DFT results

At the MACE-MPA-0 (machine-learned potential) level, Cu₅SbAsO₁₀ (P1, No. 1) shows an E_f of -0.92 eV atom⁻¹. At the HSE level, CdMgZn₂S₃Se (Cm, No. 8) (remark: doubtful: it includes the strain energy of another functional's geometry) shows a formation energy referenced to the R3m phases of CdZn₃S₃Se and CdMg₃S₃Se of 4.592 meV/atom.